{"compound": "Mg3Cd3S4Te2", "space_group": "P3m1", "method": "RS-DDH", "calculated maximum gap around the Fermi energy [eV]": 1.198, "calculated ε(lowest unoccupied) − ε(highest occupied) [eV]": 1.198}
{"compound": "Sr9LaPd4In2", "space_group": "C2/m", "system": "far pair", "method": "vdW-DF-cx", "DOS near EF (about ±0.4 eV) [states/eV per atom]": 0.630}
{"compound": "lead tin selenide (PbSnSe2)", "space_group": "P4/nmm", "method": "DFT-PBEsol", "unit cell dimension a [Å]": 4.251, "c-axis lattice parameter [Å]": 12.07, "density [g/cm^3]": 7.365, "mean nearest-neighbour (NN) spacing [Å]": 2.976, "shortest interatomic contact [Å]": 2.955}
{"compound": "CaBiO2I", "space_group": "I4mm", "system": "(100) surface, 8.0 Å film", "method": "hybrid DFT (HSE06)", "calculated energy band gap [eV]": 3.13}
{"compound": "B2 PdAl", "method": "DFT (r2SCAN)", "incompressibility [GPa]": 174}
{"compound": "niobium tungsten molybdenum sulfide (NbW2MoS8)", "space_group": "Pmm2", "method": "r2SCAN+rVV10", "DOS near EF (about ±0.4 eV) [states/eV per atom]": 0.271}
{"compound": "Zr3O2", "system": "(10-11) film, about 12 Å thick, with Hf for the outermost Zr", "method": "HSE03", "calculated energy band gap [eV]": 0.00}
{"compound": "Ca-Zn-In compound Ca5ZnIn4", "space_group": "P4/mmm", "system": "(110) surface plane, film thickness 5.3 Å", "method": "hybrid DFT (HSE06)", "remark": "doubtful: the cells may differ in a second way, such as a distortion that only some of them made, so their differences needn't come from the stated change", "DOS near EF (about ±0.2 eV) [states/eV per atom]": 0.486}
{"compound": "RbLi2BrCl2", "space_group": "Immm", "method": "HISS+SOC", "calculated energy band gap [eV]": 6.57}
{"compound": "In5Al3As4Sb4", "space_group": "R3m", "system": "substitutional Se on the Sb site (site 4 of 4), 1 out of 12", "method": "DFT (r2SCAN)", "remark": "doubtful", "substitution energy [eV]": -0.05}
{"compound": "Cr-Co compound Cr5Co", "space_group": "Cmmm", "system": "(100) surface plane, film thickness 4.0 Å", "method": "DFT (r2SCAN)", "remark": "doubtful: the cells may be in different spin or electronic states, so their differences needn't come from the stated change", "DOS near EF (about ±0.2 eV) [states/eV per atom]": 1.182, "spin polarization around the Fermi energy [%]": -6.49, "maximum local spin moment [Bohr magnetons]": 1.777}
{"compound": "titanium nickel arsenide (Ti3Ni4As4)", "space_group": "I-42m", "system": "substitutional Sn on the As site (site 2 of 2), 1 out of 12", "method": "r2SCAN+rVV10", "remark": "doubtful: it includes the strain energy of another functional's geometry", "substitution energy [eV]": 1.61}